Calculated properties

According to PBEsol ΔSCF on r2SCAN geometries, the arsenic-indium pair (As_Te–In_Cd) in CdTe (charge 0, atom: Cd with 1 As at 2.62 Å and 3 Te at 2.87 to 2.88 Å, 2.6 Å from the defect) (remark: such values missed their lab check, which had only other elements) has a change in cadmium 3d binding energy from its perfect-crystal value of -0.20 eV. At the HSE06 ΔSCF on r2SCAN geometries level, the cadmium-gallium pair (Cd_Ga–Ga_i) in GaN (charge 0, atom: Cd with 4 N at 2.12 to 2.29 Å and 1 Ga at 2.71 Å, part of the defect) (remark: such values missed their lab check, which had only other elements) shows a Cd 3d XPS chemical shift vs. Cd on the Ga site (q = -1) of 1.02 eV.